Osmium replacing hafnium (OsHf) in monoclinic HfO₂ (charge 0, spin 1, about C1 symmetry, nucleus: Hf with 7 O at 2.04 to 2.22 Å, 3.17 Å from the atom with the most spin) was studied in PBEsol on HSE06 geometries (remark: hardly checked against measurements for such a metal; the isotropic part lacks core polarization), where its isotropic hyperfine coupling constant of ¹⁷⁷Hf equals 13.4 MHz and its axial part (A∥ − A_iso)/2 of the ¹⁷⁷Hf hyperfine tensor equals 0.56 MHz.
Within rev-vdW-DF2, the reaction Rh(hfac)(CO)2* + O* → Rh(hfac)(CO)* + CO2* on Rh(211) precovered with 5.6 O per nm² (1.78 nm² cell, hfac: hexafluoroacetylacetonate) (remark: this method missed its lab check on clean surfaces' barriers; the layer rearranges into a higher form than its reference, and a lower one may exist; the barrier may be too high, as the path starts above the reactants' lowest state; the barrier may be too low, as DFT didn't follow the whole path) is found to have a barrier height from the separately adsorbed reactants of 1.58 eV.
Within HSE06, aluminum replacing zirconium complexed with tungsten replacing hafnium (AlZr–WHf) in ordered Hf₀.₅Zr₀.₅O₂ in #7 (polar orthorhombic phase, Hf and Zr in alternate (001) planes, charge -3, spin 1, about C1 symmetry, nucleus: Zr with 7 O at 2.04 to 2.29 Å, 3.44 Å from the atom with the most spin) (remark: hardly checked against measurements for such a metal; the isotropic part is numerically unsure by about 3 MHz; the isotropic part lacks core polarization) is found to have a ⁹¹Zr principal hyperfine coupling constant of smallest magnitude of -6.19 MHz, a zirconium-91 principal hyperfine coupling (intermediate in magnitude) of -7.14 MHz and a zirconium-91 principal hyperfine coupling (largest in magnitude) of -7.76 MHz.
interstitial Cu at the Σ5 (210)[001] symmetric tilt grain boundary in rock-salt TiN (one solute atom per 0.80 nm²) was studied in RPBE (remark: not checked against measurements), where its most negative segregation energy from an interstitial site in bulk TiN (negative if segregation is favoured) equals -6.43 eV.
Within LAK on r²SCAN geometries, an O atom (bonded to 3 In and 1 Zn; 2.74 Å from the defect) at an O vacancy (charge +2; the missing O was bonded to 3 In and 1 Ga; nearest metals In at 2.4 Å, In at 2.4 Å, In at 2.5 Å, Ga at 2.6 Å and Ga at 2.6 Å) in amorphous In-Ga-Zn oxide (In:Ga:Zn = 2:3:1) (remark: such values missed their lab check; a learned potential made the glass; includes a lasting rearrangement of the glass; the sign means little, as η is near 1) is found to have a C_Q(¹⁷O) of -2.33 MHz.
The etch step *AsH + HF(g) → F (on 1 In) + *AsH-H (HF splitting its H-F bond; once the site has reacted with 1 HF) on bare (110)-oriented In₀.₅Ga₀.₅As substrate (1.46 nm² cell) was studied in r²SCAN+rVV10 (remark: its k-points omit Γ, so the gap may be too wide; the alloy is an ordered stand-in; the saddle covers only a later part of the step), where its computed thin-slab bandgap (transition state, surface states included) equals 1.64 eV.
The etch step (*O)2SiF2 + HF(g) + H2O(g) → (*O)SiF3 + *OH + H2O(g) (HF breaking the Si-O back bond, with H2O as the proton's relay) on amorphous SiO₂ with an OH coverage of 4.1 nm⁻² (at a site where one Si atom starts bonded to F at 1.58, F at 1.58, O at 1.59, O at 1.61 Å, 1.45 nm² cell) was studied in RPBE//r²SCAN+rVV10 (remark: r2SCAN+rVV10 missed its lab check on barriers; one patch of a glass that a learned potential made; one site of one small amorphous model; the reference surface relaxed to a lower form; the surface is metastable, as it has a lower form), where its E_a,rev (from the adsorbed products) equals 0.82 eV.
the aqueous cleavage of the Ge-O bond of Ge(OH)3-OH by HF with H3O⁺ (3 further explicit waters, etchant at 1 mol/L, its parts already together, an alternative to the lowest path found, associative path) was studied in r²SCAN-D4/SMD//B3LYP-D4 (remark: this method missed its lab check), where its free energy of activation ΔG_act (25 °C, max. rise from reactants or any prior minimum) equals 28.5 kJ mol⁻¹.
Within LAK on r²SCAN geometries, an O atom (bonded to 3 In and 1 Zn; to 2 In and 1 Zn without the defect; 3.18 Å from the defect) at interstitial H (charge -1; as a hydroxyl; nearest metals Zn at 2.5 Å, In at 2.7 Å, In at 2.9 Å, In at 2.9 Å and In at 3.1 Å) in amorphous In-Zn-O with In:Zn = 5:1 (remark: such values missed their lab check; a learned potential made the glass; it may ionize in a larger cell; metals trap two of the electrons, and in HSE06 such forms are almost never as stable as charge +1; includes a lasting rearrangement of the glass) is found to have a C_Q(¹⁷O) of 2.87 MHz.
Nitrogen replacing oxygen complexed with nitrogen replacing oxygen (NO–NO) in α-quartz GeO₂ (charge -1, spin 1/2, about C1 symmetry, nucleus: Ge with 3 O at 1.74 to 1.77 Å and 1 N at 1.81 Å, 1.81 Å from the atom with the most spin) was studied in PBEsol on HSE06 geometries (remark: this charge is never the stable one), where its germanium-73 quadrupole coupling constant (QCC) equals 29.4 MHz and its net spin within the atom's Voronoi cell equals -0.002 electrons.
Within rev-vdW-DF2, an antiparallel CdCl₂/GaSe heterobilayer with AbbA AcB stacking (CdCl₂ on top) (sites lettered from the bottom, anions in capitals, strained to a common lattice) (remark: not checked against measurements) is found to have a ΔV (top vacuum − bottom vacuum) of 6.5 mV.
Within harmonic transition-state theory on RPBE//rev-vdW-DF2, WOF₄(ads) → WF₄(ads) + O(ads) on tetragonal WSi₂(112) (Si termination, Si precoverage 14.5 nm⁻²) (1.24 nm² cell) (remark: the search may have missed a lower arrangement of the layer; only an estimate, as no saddle converged; may be too fast, as any rise to the separated fragments isn't counted) is found to have a log10 γ at 300 °C, γ = reaction probability per gas-surface collision of -13.2.